When monoclinic rubidium gold chloride (RbAuCl3) [C2/m] is calculated with HSE06, the calculated direct band gap is 2.33 eV, the mass density is 3.93 g/cm³ and the ΔE vs. competing phases is -7 meV per atom. When a (010)-oriented surface of orthorhombic Sr-Pt-Al compound SrPtAl2 [Cmcm] is calculated with RPBE, the RPBE E_ads(N2, molecular) is -0.19 eV.